Calculated properties

Calculations on Yb3Lu4O9 in C2/m, monoclinic with DFT-HSE06 yield a magnetization M of 0.0 Bohr magnetons per atom. With DFT-r2SCAN, we obtain for CrVAsO6 in P4_2nm, tetragonal a density ρ of 5.29 g/cm³ and an E_coh per atom of 5.21 eV per atom. Calculations on MnNb2S4 in Pc with r²SCAN+rVV10 yield a ΔE vs. competing phases of 15 meV atom⁻¹. With r²SCAN+rVV10, we obtain for CsAlI4 in I-42m, tetragonal a formation energy per atom of -1.2 eV per atom. With r²SCAN+rVV10, we obtain for TlAlTe2 in I4/mcm, tetragonal a volume per atom of 31 Å³/atom. Calculations on ThAsO in P4/nmm, tetragonal with DFT-PBE yield a volume per atom of 19 Å³/atom. With r²SCAN+D4, we obtain for BiAsTe3 in C2/m, monoclinic a calculated bandgap of 0.6 eV. Calculations on EuB2OF6 in P-1, triclinic with r²SCAN+rVV10 yield a volume per atom of 11 Å³/atom. Calculations on Hg2TeBr6 in P1, triclinic with r²SCAN+rVV10 yield an average sound velocity v_m of 0.95 km/s, a fastest elastic wave speed in any crystal direction of 2.63 km/s, a minimum acoustic velocity v_min over all propagation directions of 0.48 km/s, a polycrystalline acoustic impedance of 10.4 MRayl and a Cahill–Watson–Pohl κ_L,min at T = 300 K of 0.20 W/(m K). Calculations on Cs8Fe2O3Se4 in P-3m1, trigonal with r²SCAN+rVV10 yield a formation energy per atom of -1.4 eV per atom. With DFT-PBE, we obtain for Mg2In4GaSn in P4/mmm a bulk modulus B_0 of 40 GPa. With DFT-r2SCAN, we obtain for Ni3CuAs2Se2 in P-3m1, trigonal a density ρ of 7.53 g/cm³, a ΔE vs. competing phases of 45 meV atom⁻¹, an E_coh per atom of 3.83 eV per atom and a density of states at the Fermi level of 0.57 per eV per atom. Calculations on Li3Ta3Se4S2 in R3m, rhombohedral with DFT-r2SCAN yield a volume per atom of 17 Å³/atom. With DFT-r2SCAN, we obtain for MnNi2Be2 in P4/mmm, tetragonal a density ρ of 6.47 g/cm³, an E_coh per atom of 4.35 eV per atom and a density of states at the Fermi level of 0.54 per eV per atom. With r²SCAN+U, we obtain for K3MoF6 in P21/c a calculated direct gap E_g^dir of 4.25 eV. With DFT-PBE, we obtain for LiCaP in Pnma, orthorhombic a density ρ of 2.26 g/cm³, a ΔE vs. competing phases of -80 meV atom⁻¹ and an E_coh per atom of 3.39 eV per atom. With r²SCAN+U, we obtain for Ba3MoTc2O9 in P4/mmm, tetragonal a volume per atom of 13 Å³/atom. Calculations on CdPoO3 in R3c with r²SCAN+rVV10 yield a volume per atom of 15 Å³/atom. With r²SCAN+rVV10, we obtain for rock-salt EuSe in Fm-3m a density ρ of 6.83 g/cm³, a ΔE vs. competing phases of -529 meV atom⁻¹, an E_coh per atom of 4.90 eV per atom and a density of states at the Fermi level of 0.28 per eV per atom. Experimentally, EuSe (Fm-3m) has a density of 6.455 g/cm³ (cubic) and a cohesive energy of 861.8 kJ/mol (atomisation enthalpy at 298.15 K, weighted average of three measurements, Knudsen effusion mass spectrometry). Calculations on CaMgSn in Pnma, orthorhombic with DFT-r2SCAN yield a density ρ of 3.77 g/cm³, a ΔE vs. competing phases of -90 meV atom⁻¹, an E_coh per atom of 2.99 eV per atom and a density of states at the Fermi level of 0.04 per eV per atom. With DFT-r2SCAN, we obtain for Na3WO3F3 in R3, rhombohedral a shear elastic modulus of 28 GPa and a Young's modulus of elasticity of 70 GPa. With DFT-r2SCAN, we obtain for RbGeH3 in P2_1/m, monoclinic a volume per atom of 19 Å³/atom. With DFT-r2SCAN, we obtain for AuGa2Te4 in I4/m, tetragonal a calculated bandgap of 0.0 eV. With DFT-r2SCAN, we obtain for fergusonite LuNbO4 in C2/c a density ρ of 7.74 g/cm³, a ΔE vs. competing phases of -105 meV atom⁻¹ and an E_coh per atom of 7.11 eV per atom. With r²SCAN+rVV10, we obtain for Hg3IBr5 in Cc a density ρ of 6.38 g/cm³, a ΔE vs. competing phases of 8 meV atom⁻¹ and an E_coh per atom of 1.73 eV per atom. With DFT-r2SCAN, we obtain for Ti2NiOs in Fm-3m, cubic a calculated bandgap of 0.0 eV. With DFT-PBE, we obtain for HgZnTe2 in P-4m2 a density ρ of 6.57 g/cm³, a ΔE vs. competing phases of 13 meV atom⁻¹, an E_coh per atom of 1.84 eV per atom and a density of states at the Fermi level of 0.002 per eV per atom. Calculations on FrTlLu2Se4 in R-3m, rhombohedral with HSEsol yield a calculated bandgap of 1.9 eV. Calculations on La3BiO6 in P3m1, trigonal with DFT-r2SCAN yield a magnetization M of 0.0 Bohr magnetons per atom. Calculations on Gd3Sn in Pm-3m, cubic with DFT-r2SCAN yield a largest atomic magnetic moment of 7.64 μ_B, a magnetic polarization J of 2.39 T, an absolute DOS spin polarization at E_F of 46 % and an E(lowest non-FM order) − E(FM) of 50.5 meV per magnetic atom. Calculations on TlFeO2 in R3, rhombohedral with r²SCAN+U yield a density ρ of 6.65 g/cm³. With DFT-r2SCAN, we obtain for ZrCu2Si2 in I4/mmm, tetragonal a density ρ of 6.40 g/cm³, an E_coh per atom of 5.06 eV per atom and a density of states at the Fermi level of 0.20 per eV per atom.